DFT results

We ran DFT (r2SCAN) on Ga substituting for Pb in Na2PbI4 in Cmmm (1 in 4) and found that its cell length a is 9.133 Å, its b-axis lattice constant is 12.95 Å, its lattice parameter c is 4.555 Å, its doped-site bond distance d$_{avg}$, averaged over the 6 nearest neighbours is 3.022 Å and its per-atom volume change ΔV/V$_0$ is -1.628 %.

When ZnCu$_6$Pt in No. 123 is calculated with DFT (r2SCAN), the cell length a is 5.172 Å and the lattice parameter c is 3.653 Å.